cubic Sc2Ir [#227], titanium-for-scandium substitution (Ti_Sc) (6-fold site), 1 in 16; PET-MAD-S 1.6 (machine-learned potential); substitution energy -0.3 eV
rhombohedral RbZn4P3 [#166], antimony-for-phosphorus substitution (Sb_P) (4-fold site), 1 in 12; vdW-DF-cx (remark: doubtful: it includes the strain energy of another functional's geometry); substitution energy 1.1 eV
tetragonal Fe2ZnAl [#119]; HSE06 (remark: doubtful: it includes the strain energy of another functional's geometry); formation energy 0.0 eV per atom
KAsF6 [C2/m], (010) surface, 11.5 Å film; LDA; electron affinity 4.2 eV
FePd5, (010) surface slab, about 11 Å thick, with Pt for the outermost Pd; HSE03 (remark: doubtful); density of states within about 0.2 eV of the Fermi level 0.473 states/eV per atom
tetragonal SrMgZnGa2(100) surface [#119], 6.5 Å film; PBEsol; density of states within about 0.2 eV of the Fermi level 0.640 states/eV per atom
D022 NbAl3, copper-for-aluminum substitution (Cu_Al) (site 2 of 2), 1 in 27; AM05 (remark: doubtful: it includes the strain energy of another functional's geometry); substitution energy 0.7 eV
tetragonal SrRhCoAs2(100) surface [#119], 5.9 Å film; r2SCAN (remark: doubtful: it includes the strain energy of another functional's geometry); surface energy 1.1 J/m²
Zr2Ti3Ge4 [P21/c], (010) surface, 3.4 Å film; HSE06; work function 3.4 eV
orthorhombic La2FeGe4 [#38]; MACE-MPA-0 (machine-learned potential); bulk modulus 68 GPa
MgCd2ZnO4 [C2/m]; HSE06; calculated band gap 2.1 eV
trigonal Rb2LiRhBr6(11-20) surface [#164], 10.9 Å film; PBEsol; ionization potential 5.6 eV
In2GaSb3 [C2/m]; r2SCAN (remark: doubtful: it relaxed to a cell whose proportions differ from the given one's by over 8%); lowest optical phonon at the zone centre (negative if imaginary) 15.26 cm⁻¹
SrMnNiAs2 [I-4m2]; r2SCAN; calculated band gap 0.0 eV
triclinic Sn2Si5CGe6 [#1], neutral silicon-on-tin antisite (Si_Sn) (site 2 of 2), 28-atom cell; B3PW91 (remark: doubtful); calculated widest gap near the Fermi level 0.299 eV; calculated gap between filled and empty levels 0.299 eV
trigonal KCdSbCl6(11-20) surface [#149], 10.3 Å film; HSE06; calculated smallest direct gap 4.373 eV
hexagonal Nb2BGe [#194], neutral niobium vacancy (V_Nb), 32-atom cell; r2SCAN; mean outward shift of the defect site's first shell of neighbours 0.015 Å; largest shift of a host atom 0.160 Å
monoclinic YCu2O4 [#15], cadmium-for-copper substitution (Cd_Cu), 1 in 8; PBEsol+DMFT; largest lasting moment of a d shell in the paramagnet 0.671 μB; largest instantaneous moment of a d shell 0.902 μB
rhombohedral Y8SnSb3Te4 [#166], neutral tellurium-on-antimony antisite (Te_Sb), 32-atom cell, from the pure elements; PBEsol; formation energy -0.3 eV
cubic RhGaSb [#216], neutral gallium-on-antimony antisite (Ga_Sb), 24-atom cell, from the pure elements; PBEsol; formation energy 0.2 eV
rhombohedral Ti2TaRu4Al [#160], neutral titanium-on-aluminum antisite (Ti_Al), 32-atom cell, from the pure elements; GAM (remark: doubtful: it includes the strain energy of another functional's geometry); formation energy 0.6 eV
C15 Laves phase BaPt2, palladium-for-platinum substitution (Pd_Pt), 1 in 16; r2SCAN; lattice constant a 7.992 Å; mean distance from the doped site to its 6 nearest neighbours 2.844 Å; change in volume per atom 0.083 %
tetragonal V5S4 [#87], tin-for-vanadium substitution (Sn_V) (7-fold site), 1 in 15; HSE06; density of states within about 0.4 eV of the Fermi level 0.404 states/eV per atom
trigonal MnPd2O6 [#162]; PBEsol+SOC; largest spin moment on one atom 2.710 μB; largest orbital moment on one atom, in size 0.020 μB